r2SCAN+rVV10 predicts that La₅Sb₂AsN (space group P4/mmm) has an interband ε2 (3 eV) of 8.7 and an interband ε2 (5 eV) of 8.1.
r2SCAN predicts that Nb₂Ga₅ (space group P4/mbm) has an interband ε2 (0.5 eV) of 38, an interband ε2 (0.75 eV) of 44, an interband ε2 (1 eV) of 41, an interband ε2 (1.25 eV) of 37, an interband ε2 (1.5 eV) of 29 and an interband ε2 (2 eV) of 24.
r2SCAN gives Ni₂B (dinickel boride) (space group Fm3̄m) an interband ε2 (3 eV) of 13 and an interband ε2 (5 eV) of 10.
r2SCAN gives ScMn₂Ge₂ (space group I4/mmm) an interband ε2 (3 eV) of 13 and an interband ε2 (5 eV) of 10.
r2SCAN predicts that ZrIrP (space group P2₁/m) has an interband ε2 (0.5 eV) of 32, an interband ε2 (0.75 eV) of 26, an interband ε2 (1 eV) of 21, an interband ε2 (1.25 eV) of 18, an interband ε2 (1.5 eV) of 18 and an interband ε2 (2 eV) of 24.
r2SCAN predicts that Ca₃Zn₂In (space group Cmmm) has an interband ε2 (0.5 eV) of 43, an interband ε2 (0.75 eV) of 19, an interband ε2 (1 eV) of 12, an interband ε2 (1.25 eV) of 7.5, an interband ε2 (1.5 eV) of 7.7 and an interband ε2 (2 eV) of 11.
r2SCAN gives MgHfRhIn (space group P4mm) an interband ε2 (3 eV) of 17 and an interband ε2 (5 eV) of 9.2.
r2SCAN gives Sr4AgIn3 (space group P4/mmm) an interband ε2 (3 eV) of 5.6 and an interband ε2 (5 eV) of 3.9.
r2SCAN gives YCu₄Zn (space group F4̄3m) an interband ε2 (3 eV) of 11 and an interband ε2 (5 eV) of 6.2.
r2SCAN predicts that VRh5Zn2 (space group I4/mmm) has an interband ε2 (3 eV) of 18 and an interband ε2 (5 eV) of 5.6.
r2SCAN gives MgPdAl3 (space group Pnma) an interband ε2 (0.5 eV) of 77, an interband ε2 (0.75 eV) of 89, an interband ε2 (1 eV) of 59, an interband ε2 (1.25 eV) of 42, an interband ε2 (1.5 eV) of 33 and an interband ε2 (2 eV) of 28.
r2SCAN predicts that RhPd₂Sb₄ (space group C2/m) has an interband ε2 (0.5 eV) of 52, an interband ε2 (0.75 eV) of 53, an interband ε2 (1 eV) of 42, an interband ε2 (1.25 eV) of 34, an interband ε2 (1.5 eV) of 29 and an interband ε2 (2 eV) of 21.
r2SCAN gives MnNi₂Zn₂ (space group C2/m) an interband ε2 (0.5 eV) of 25, an interband ε2 (0.75 eV) of 17, an interband ε2 (1 eV) of 17, an interband ε2 (1.25 eV) of 20, an interband ε2 (1.5 eV) of 22 and an interband ε2 (2 eV) of 17.
r2SCAN predicts that Ti2V3B6 (space group Cmmm) has an interband ε2 (0.5 eV) of 63, an interband ε2 (0.75 eV) of 47, an interband ε2 (1 eV) of 41, an interband ε2 (1.25 eV) of 29, an interband ε2 (1.5 eV) of 24 and an interband ε2 (2 eV) of 19.
r2SCAN gives Ba₂Pt₆BAs (space group R3̄m) an interband ε2 (3 eV) of 10 and an interband ε2 (5 eV) of 5.6.
r2SCAN gives W3Ru3Ir2 (space group Pmmm) an interband ε2 (3 eV) of 26 and an interband ε2 (5 eV) of 14.